compound; symmetry; case; theory; result; measured
ZnCuO2; P-4m2, tetragonal; biaxially strained by +1% in the (001) plane; LDA; "average DOS within approximately ±0.2 eV of the Fermi level 0.589 states/eV per atom; strain energy per atom 0.435 meV per atom; average in-plane normal stress (+ tensile, − compressive) 0.674 GPa"; -
Zn2SnGeO6; R3; -; MACE-MPA-0 (machine-learned potential); cell volume per atom 11.1 Å^3/atom; -
L12 InLa3; -; -; LDA; formation energy from the elements -0.34 eV/atom; -
Ti2Ge; R-3m, rhombohedral; -; PET-MAD-S 1.6 (machine-learned potential); formation energy from the elements -0.19 eV/atom; -
Ni4PdPtFe2; Pmmm, orthorhombic; (001)-plane biaxial strain: +2%, cell clamped out of plane; PET-OMat-S (machine-learned potential); "strain energy per atom 11.94 meV per atom; average in-plane normal stress (+ tensile, − compressive) 7.381 GPa"; -
Sc2Ru3Ni3C2; P-4m2; -; PBE; K0 210 GPa; -
Ta2O5 (ditantalum pentoxide); Cmmm, orthorhombic; -; CHGNet 0.3.0 (machine-learned potential); lowest Γ-point phonon frequency excluding acoustic modes (imaginary reported as negative) -51.63 cm⁻¹; -
CuKH2O2; Pm, monoclinic; -; HSE06; calculated band-gap energy 2.25 eV; -
fcc cobalt metal; -; -; r²SCAN; net magnetic moment μ 1.86 μB/atom; saturation moment per atom 1.7 μB (fcc, approximate value)
InNa5Se2S2; P2_1, monoclinic; under uniaxial strain of +0.5% in the [001] direction; PBEsol; "direction-averaged hole mass mh (harmonic mean) 0.560 m₀; strain energy per atom 0.020 meV per atom; uniaxial stress (tension positive) 0.102 GPa"; -
V2HfH4; I4_1/a, tetragonal; biaxially strained by -0.5% in the (001) plane; r²SCAN; "average DOS within approximately ±0.4 eV of the Fermi level 0.429 states/eV per atom; strain energy per atom 0.371 meV per atom; average in-plane normal stress (+ tensile, − compressive) -1.268 GPa"; -
Bi2ZrWO8; C2; +1.2% biaxial strain in the (010) plane; PBE; direction-averaged hole mass mh (harmonic mean) 0.748 m₀; -